Calculated properties

ordered InP0.8As0.2 (Imm2); SevenNet-0 (machine-learned potential); bulk elastic modulus 55 GPa
ThCoSn (P-62m); PET-OMat-S (machine-learned potential); bulk elastic modulus 108 GPa
ordered Mg0.5Zn0.5Br2 (C2/m); PBE+D3(BJ); bulk elastic modulus 21 GPa
ordered Hf1.5Zr1.5SiO8 (F222); MACE-MPA-0+D3(BJ) (machine-learned potential); bulk elastic modulus 242 GPa